Fe5NiPt6 [Cmmm, no. 65] was studied in r2SCAN + spin-orbit coupling, where its magnetocrystalline anisotropy energy per unit volume equals 3.79 MJ/m³, its MCA energy equals 0.65 meV per magnetic atom, its μ₀H_K equals 6.9 T, its dimensionless magnetic hardness (κ) equals 1.58 and its theoretical limit of the magnetic energy product (BH)_max equals 379 kJ/m³. Within DFT-HSE06, NaCaMnBr6 [P312, no. 149] is found to have a theoretical electronic band gap of 0.34 eV. P-type conduction in C6H8O4Zn [P-1, no. 2] was studied in HSE06 + spin-orbit coupling (remark: The holes are so heavy that they may hop rather than move in bands, which the calculation assumes), where its thermoelectric power at 600 K and a carrier density of 1e+18 cm⁻³ equals 735 μV/K, its thermoelectric power at 600 K and a carrier density of 1e+19 cm⁻³ equals 537 μV/K, its thermoelectric power at 600 K and a carrier density of 1e+20 cm⁻³ equals 339 μV/K and its thermoelectric power at 600 K and a carrier density of 1e+21 cm⁻³ equals 146 μV/K. A Tm monovacancy (V_Tm) in half-Heusler TmPtSb was studied in DFT-HSE06 (remark: 4f levels left out), where its (-/0) CTL above the VBM equals 0.01 eV, its (-/0) CTL below the CBM equals 0.60 eV, its (2-/-) CTL above the VBM equals 0.06 eV, its (2-/-) CTL below the CBM equals 0.55 eV, its (3-/2-) CTL above the VBM equals 0.13 eV and its (3-/2-) CTL below the CBM equals 0.48 eV. An Ir-for-Ta substitution (Ir_Ta) in B-ditantalum pentoxide [C2/c, no. 15] (optimal growth conditions for forming the defect) was studied in r2SCAN with HSE06 band edges, where its defect formation energy of the +1 charge state for E_F at the valence band edge equals -0.27 eV. A Mg-for-Ga substitution (Mg_Ga) in BaNdGaO4 [P212121, no. 19] (optimal growth conditions for forming the defect) was studied in r2SCAN with HSE06 band edges, where its defect formation energy of the 0 charge state for E_F at the valence band edge equals 1.43 eV. CaIrSn [P4/nmm] was studied in DFT-r2SCAN, where its principal component of the electric field gradient at the iridium site equals 1.04 ×10²¹ V/m² and its electric field gradient asymmetry η at the iridium nucleus equals 0.00. Within DFT-r2SCAN, Ag6CrSiO8 [I41/amd, no. 141] (300 K) is found to have a heat-capacity-weighted anharmonic phonon linewidth as a percentage of frequency of 5.3.